Calculated properties

compound, symmetry, system, theory, remark, lowest of the three local vibrational mode energies of F (host atoms fixed) [meV], second-lowest of the three local vibrational mode energies of F (host atoms fixed) [meV], highest vibrational mode energy ħω of F (host atoms fixed) [meV]
cubic Pd, Fm-3m, "F(i), most favorable position, F 4-fold coordinated by Pd", r²SCAN, "run without spin, though r2SCAN would give the crystal moments", 40, 40, 40